With HSE06 hybrid DFT, we obtain for orthorhombic CuAg3Mo2Te8 in F222 (remark: doubtful: it includes the strain energy of another functional's geometry) a formation energy referenced to the P-42m phases of Cu2MoTe4 and Ag2MoTe4 of -0.074 meV/atom.
With HSE06 hybrid DFT, we obtain for orthorhombic Cu3AgMo2Te8 in F222 (remark: doubtful: it includes the strain energy of another functional's geometry) a formation energy referenced to the P-42m phases of Cu2MoTe4 and Ag2MoTe4 of 0.163 meV/atom.